Simulation summary

Rh_3 cluster supported on a MoS2 monolayer, unreacted adsorbed state
functional: GGA-PBEsol
remark: the same calculation in r2SCAN+rVV10 missed its lab check; rests on an intact structure that is metastable against reacting with the surface
energy of the heaped or upright form less the flat-lying form: 1.09 eV

Ni cluster (n = 5) deposited on α-cristobalite SiO2(101) with 4.9 Q³ (single) silanols per nm², unreacted adsorbed state
functional: r2SCAN+rVV10
remark: this method missed its lab check; may include a change of the surface itself; rests on an intact structure that is metastable against reacting with the surface
energy of the heaped or upright form less the flat-lying form: -0.96 eV

a 4-atom Ir cluster on TiN(111), with a full layer of O in the places of the next N, unreacted with the surface
functional: GGA-PBEsol
remark: the same calculation in r2SCAN+rVV10 missed its lab check; an idealized termination; the flat form isn't level
energy of the heaped or upright form less the flat-lying form: -0.87 eV

α-Al2O3(0001)-supported In_4 cluster (bare support), unreacted adsorbed state
functional: HSE06+D3(BJ)//r2SCAN+rVV10
remark: the same calculation in r2SCAN+rVV10 missed its lab check; the flat form isn't level
energy of the heaped or upright form less the flat-lying form: 0.55 eV

Sb_6 cluster supported on a WSe2 monolayer, unreacted adsorbed state
functional: rev-vdW-DF2
remark: the same calculation in r2SCAN+rVV10 missed its lab check; the flat form isn't level
energy of the heaped or upright form less the flat-lying form: -1.64 eV